Computed values

formula, method, remark, refractive index (1550 nm)
a-Se63Ge37, r2SCAN with HSE06's shift, a learned potential made the glass, 2.661